Calculations on the (001) facet of SnIrTe (tin iridium telluride) in P21/c with r²SCAN+rVV10 yield a γ_surf of 1.18 J m⁻². Calculations on the (010) surface of CaPb2RuO6 in P21/c with DFT-r2SCAN yield a γ_surf of 0.71 J m⁻². With DFT-r2SCAN, we obtain for the (20-1) facet of Fe5Co4Ge (iron cobalt germanide) in C2/m a γ_surf of 2.53 J m⁻². Calculations on triclinic NiV2O6(010) surface with r²SCAN+U yield a γ_surf of 0.52 J m⁻². With DFT-r2SCAN, we obtain for the (010) surface of CaLaCoNbO6 in Pc a γ_surf of 1.10 J m⁻². With DFT-r2SCAN, we obtain for the (102) facet of roquesite (CuInS2) a γ_surf of 0.57 J m⁻². With r²SCAN+rVV10, we obtain for the (130) facet of MgHg2Te3 (magnesium mercury telluride) in Imm2 a γ_surf of 0.32 J m⁻². With DFT-r2SCAN, we obtain for the (110) facet of Y-Mg-Cu compound Y4MgCu in F-43m a γ_surf of 1.09 J m⁻². Calculations on Ta2BC(010) surface in Cmcm with DFT-r2SCAN yield a γ_surf of 2.01 J m⁻². With DFT-r2SCAN, we obtain for the (010) facet of Fe4AlGe (iron aluminum germanide) in C2/m a γ_surf of 1.90 J m⁻². With DFT-r2SCAN, we obtain for Hf(CN2)2(010) surface in Pbcn a γ_surf of 0.61 J m⁻². With r²SCAN+U, we obtain for calcite-type FeBO3(10-14) surface a γ_surf of 0.86 J m⁻².